Simulation summary

Within the study of a defect in DD-RSH-CAM (with r2SCAN's lattice and size correction), Cuᵢ in InBi₃O₆ (R-3) is found to have a donor level below the CBM (DD-RSH-CAM) of 1.04 eV, a defect acceptor level above the VBM (DD-RSH-CAM) of 3.14 eV and a DD-RSH-CAM energy separation between the deepest defect level and the nearer of the VBM and CBM of 1.62 eV.

Within r2SCAN, neutral V_C in GaNb₂Ti₂C₃ (P6₃/mmc) is found to have a change in total cell magnetization due to one vacancy of 0.00 μ_B.

YTaN3 (P21/c) was studied in r2SCAN, where its magnetic moment equals 0.0 μB per atom.

The (01-12) surface of delafossite YCuO2 (R-3m) was studied in the study of adsorption in HSE06 (starting from r2SCAN's structures), where its HSE06 adsorption energy of H equals 1.05 eV.

Within r2SCAN+rVV10, the (20-1) surface of PdSnSe2 (C2/m) is found to have a surface energy of 0.3 J/m².

Within r2SCAN, Hf₃Te (I-4) is found to have a D_calc of 12.51 g/cm3, a decomposition energy (negative if stable) of 41 meV atom⁻¹, a cohesive energy of 5.73 eV atom⁻¹ and an electronic density of states at the Fermi level N(EF) of 0.58 per eV per atom.

Zn_Al in ordered AlSb₀.₅As₀.₅ (I-42d) was studied in a hydrogen-like model (on r2SCAN+rVV10's band mass) (remark: a hydrogen-like estimate), where its acceptor level above the VBM equals 0.04 eV and its distance of the deepest charge transition level from the closer band edge equals 0.04 eV.

gudmundite (FeSbS) was studied in HSE06, where its calculated smallest direct band-gap energy Eg,dir equals 1.70 eV.